First-principles data

Nb6Mo5Ru (space group Immm) by DFT-r2SCAN => enthalpy of formation -0.19 eV/atom
cubic Na2S by GW (G₀W₀@r2SCAN) => calculated energy gap 4.77 eV